Computed values

| compound | case | functional | remark | distance from the attacked Se to the leaving Se [Å] | distance from the attacked Se to the molecule's S [Å] | distance from the molecule's S to the transferred H [Å] | distance from the leaving Se to the transferred H [Å] |
|---|---|---|---|---|---|---|---|
| GeSe2 with an amorphous structure | reaction Se-Se + H2S → Se-SH + H-Se of one molecule with one Se-Se bond, at one 2.35 Å bond picked as typical, with the attacked Se bonded to 1 Se and 1 Ge, and the leaving Se to 1 Se and 1 Ge at an angle of 94° to the bond, with the molecule beside it, before it reacts | r²SCAN+rVV10 | a learned potential made the glass | 2.35 | 3.62 | 1.35 | 3.64 |